When CaGa2O4 (space group No. 227) is calculated with TASK, the conduction-band effective mass is 0.36 m_e.
When BaTiN2 (space group P4/nmm) is calculated with LDA (remark: doubtful), the conduction-band effective mass is 0.19 m_e.
We ran WC on ZnIn4P4Se (space group R3m) and found that its conduction-band effective mass is 0.06 m_e.
When Mg2Ge3S3Se2 (space group No. 166) is calculated with optB88-vdW (remark: doubtful), the conduction-band effective mass is 0.21 m_e.
When TiSi2C3 (space group No. 156) is calculated with LDA (remark: doubtful), the conduction-band effective mass is 0.96 m_e.
When K2SCl4 (space group No. 139) is calculated with vdW-DF2 (remark: doubtful), the conduction-band effective mass is 0.84 m_e.
We ran GGA-PBEsol on Li4Br2IClF4 (space group No. 38) and found that its conduction-band effective mass is 1.83 m_e.
When In4SnO8 (space group No. 12) is calculated with LDA, the conduction-band effective mass is 0.20 m_e.
When Pb7S5Se2 (space group R3m) is calculated with GGA-PBEsol, the conduction-band effective mass is 0.60 m_e.
When CsLiCdTeSe (space group No. 20) is calculated with SOGGA, the conduction-band effective mass is 0.17 m_e.
When BaTeWO6 (space group No. 143) is calculated with LDA, the conduction-band effective mass is 3.16 m_e.
We ran HISS on Ga4PAsSb2 (space group No. 25) and found that its conduction-band effective mass is 0.10 m_e.
When In3Ga2AlAs6 (space group No. 25) is calculated with r²SCAN, the conduction-band effective mass is 0.04 m_e.
We ran mBEEF on Ga4AlBN6 (space group No. 146) and found that its conduction-band effective mass is 0.26 m_e.
We ran WC on Sr2RuH6 (space group No. 225) and found that its conduction-band effective mass is 0.70 m_e.
When In3Al4Sb7 (space group No. 160) is calculated with BLYP, the conduction-band effective mass is 0.03 m_e.
We ran LDA on Sb2S2Se (space group No. 166) and found that its conduction-band effective mass is 0.18 m_e.
When RbO (space group No. 71) (same cell size and shape as CsO) is calculated with BLYP, the conduction-band effective mass is 0.80 m_e.
When Sr2HgO2Br2 (space group No. 12) is calculated with HSE06, the conduction-band effective mass is 0.45 m_e.
When Ba2CaTe3 (space group No. 164) is calculated with LDA, the conduction-band effective mass is 0.32 m_e.
When AgZnVSO3 (space group P1) is calculated with TASK, the conduction-band effective mass is 1.68 m_e.
When K2GeClBr3 (space group No. 71) is calculated with AM05, the conduction-band effective mass is 0.17 m_e.
We ran r²SCAN on LiTiRhGe (space group No. 216) and found that its conduction-band effective mass is 0.79 m_e.
When Al5NP4 (space group No. 160) is calculated with MVS, the conduction-band effective mass is 0.30 m_e.